Computed values

stannite-type Ag2ZnSnS4 ((001)-plane biaxial strain: +0.5%) was studied in CAM-B3LYP, where its theoretical band gap equals 4.06 eV.

Within r2SCANh, Sn2H3Br in Cmcm is found to have a theoretical band gap of 1.19 eV.

Zr3NbV4Ge4 in I4mm was studied in r²SCAN, where its theoretical band gap equals 0.00 eV.

Within HSEsol, ordered Sn0.375Si0.625 in R3m (at p = 2 GPa) is found to have a theoretical band gap of 0.65 eV.

Li2MgI4 in C2/m was studied in GW (G0W0 from r2SCAN), where its theoretical band gap equals 5.37 eV.

Within HSE06, ordered Hf0.5Ti0.5Ge2 in Amm2 ((001)-plane biaxial strain: +2.4%) is found to have a theoretical band gap of 0.00 eV.

Within LDA+U, Mg2TiGeO6 in C2/m (at the lattice parameters of Mg2SiGeO6) is found to have a theoretical band gap of 2.27 eV.

Within PBEsol+SOC, Fe5Ga in C2/m ([010] axis strained uniaxially by +2.4%) is found to have a theoretical band gap of 0.00 eV.